DFT results

| formula | symmetry | case | method | remark | result |
|---|---|---|---|---|---|
| zinc-blende InP | F-43m | F on P's site, charge +2, F relaxed off the site, no free-carrier scattering | PBEsol (partly with r2SCAN force constants) + T-matrix and Boltzmann transport | the same calculation in r2SCAN missed its lab check on dopants that give free carriers; the defect's scattering is probably a little low; rough, as an atom is too loosely held to be harmonic | defect density required to reduce the lattice thermal conductivity by 10% at 300 K 4.2e+17 cm⁻³; defect density required to reduce the lattice thermal conductivity by 50% at 300 K 1.1e+19 cm⁻³ |
| zincblende aluminum arsenide | F4̄3m | substitutional hydrogen on the arsenic site, neutral, H relaxed off-center, resembling a vacancy-interstitial pair | PBEsol (partly with r2SCAN force constants) + T-matrix and Boltzmann transport | the same calculation in r2SCAN missed its lab check | defect density required to reduce the lattice thermal conductivity by 10% at 300 K 2.3e+18 cm⁻³; defect density required to reduce the lattice thermal conductivity by 50% at 300 K 3.2e+19 cm⁻³ |
| 4H-silicon carbide | P6₃mc | substitutional calcium on the silicon site, 4H phase, silicon k position, q = -2, orientation-averaged, no scattering by free electrons or holes | r2SCAN + T-matrix and Boltzmann transport | this method missed its lab check on dopants that give free carriers; the defect's scattering is probably a little low | defect density required to reduce the lattice thermal conductivity by 10% at 300 K 2.4e+18 cm⁻³; defect density required to reduce the lattice thermal conductivity by 50% at 300 K 6.3e+19 cm⁻³ |
| B1 magnesium oxide | - | substitutional sodium on the magnesium site, q = -1, without phonon-carrier scattering | PBEsol (partly with r2SCAN force constants) + T-matrix and Boltzmann transport | the same calculation in r2SCAN missed its lab check on dopants that give free carriers; the defect's scattering is probably a little low | defect density required to reduce the lattice thermal conductivity by 10% at 300 K 1.5e+20 cm⁻³ |
| silicon-I | - | interstitial magnesium, q = +2, without phonon-carrier scattering | HSE06 (partly with r2SCAN force constants) + T-matrix and Boltzmann transport | the same calculation in r2SCAN missed its lab check on dopants that give free carriers | defect density required to reduce the lattice thermal conductivity by 10% at 300 K 1.9e+19 cm⁻³; defect density required to reduce the lattice thermal conductivity by 50% at 300 K 3.6e+20 cm⁻³ |
| indium gallium zinc oxide (ZnInGaO₄) | R3m | substitutional gold on the zinc site, ordered cell, q = +1, no phonon-electron scattering, isotropic average | PBEsol (partly with r2SCAN force constants) + T-matrix and Boltzmann transport | the same calculation in r2SCAN missed its lab check on dopants that give free carriers; the defect's scattering is probably a little low; the real, disordered material conducts heat much less well | defect density required to reduce the lattice thermal conductivity by 10% at 300 K 1.7e+19 cm⁻³; defect density required to reduce the lattice thermal conductivity by 50% at 300 K 3.9e+20 cm⁻³ |
| w-aluminum nitride | - | interstitial zinc, charge state 0, orientational average | HSE06 (partly with r2SCAN force constants) + T-matrix and Boltzmann transport | the same calculation in r2SCAN missed its lab check | defect density required to reduce the lattice thermal conductivity by 10% at 300 K 2.6e+18 cm⁻³; defect density required to reduce the lattice thermal conductivity by 50% at 300 K 3.8e+19 cm⁻³ |
| hexagonal gallium nitride | - | interstitial hydrogen, q = -1, without phonon-carrier scattering, orientational average | r2SCAN + T-matrix and Boltzmann transport | this method missed its lab check on dopants that give free carriers; the defect's scattering is probably a little low | defect density required to reduce the lattice thermal conductivity by 10% at 300 K 1.7e+19 cm⁻³; defect density required to reduce the lattice thermal conductivity by 50% at 300 K 2.4e+20 cm⁻³ |
| C | Fd-3m | Y on C's site, charge -1, no free-carrier scattering | PBEsol (partly with r2SCAN force constants) + T-matrix and Boltzmann transport | the same calculation in r2SCAN missed its lab check on dopants that give free carriers; from a small supercell, whose images affect the defect strongly | defect density required to reduce the lattice thermal conductivity by 10% at 300 K 1.1e+18 cm⁻³; defect density required to reduce the lattice thermal conductivity by 50% at 300 K 1.5e+19 cm⁻³ |
| α-Al2O3 | R-3c | Au on Al's site, charge +2, no free-carrier scattering, averaged over directions | HSE06 (partly with r2SCAN force constants) + T-matrix and Boltzmann transport | the same calculation in r2SCAN missed its lab check on dopants that give free carriers; the defect's scattering is probably a little low; may not be converged in the phonon mesh | defect density required to reduce the lattice thermal conductivity by 10% at 300 K 1.4e+19 cm⁻³; defect density required to reduce the lattice thermal conductivity by 50% at 300 K 2.2e+20 cm⁻³ |
| zincblende boron phosphide | F4̄3m | substitutional arsenic on the boron site, q = +2, without phonon-carrier scattering | r2SCAN + T-matrix and Boltzmann transport | this method missed its lab check on dopants that give free carriers | defect density required to reduce the lattice thermal conductivity by 10% at 300 K 1.5e+18 cm⁻³; defect density required to reduce the lattice thermal conductivity by 50% at 300 K 3.8e+19 cm⁻³ |
| zincblende Ge₀.₅Si₀.₅ | - | substitutional tin on the silicon site, ordered approximant, zero net defect charge | PBEsol (partly with r2SCAN force constants) + T-matrix and Boltzmann transport | the same calculation in r2SCAN missed its lab check; the real, disordered material conducts heat much less well | defect density required to reduce the lattice thermal conductivity by 10% at 300 K 2.3e+18 cm⁻³; defect density required to reduce the lattice thermal conductivity by 50% at 300 K 6.9e+19 cm⁻³ |